First-principles data

With GGA-PBE, we obtain for B2 AlRu [Pm3̄m] (at 3 GPa) a density of states within about 0.2 eV of the Fermi energy of 0.803 states/eV per atom and an avg. Fermi velocity vF of 5.506 10⁵ m/s.